{"compound": "U3TiSb5", "space_group": "P63/mcm", "method": "r2SCAN+rVV10", "mean U Bader volume [Å^3]": 22.5, "mean Ti Bader volume [Å^3]": 12.2, "mean Sb Bader volume [Å^3]": 29.4}